Computed values

With PET-MAD-S 1.6 (machine-learned potential), we obtain for VNb6Au (space group Amm2, orthorhombic) an atomic volume of 17 Å3/atom.
With rev-vdW-DF2, we obtain for NbVI6 (space group P-31m, trigonal) (+0.75% uniaxial strain along [11-20]) a total magnetic moment per atom of 0.3 μB/atom.
Calculations on Ru2Co2Cu (space group I4mm, tetragonal) with r²SCAN (remark: doubtful) yield a lowest optical phonon frequency at Γ (imaginary shown as negative) of 115.2 cm^-1.
With HSE06, we obtain for FeCSi (space group C2/m, monoclinic) (spins ferromagnetic) a total magnetic moment per atom of 0.3 μB/atom.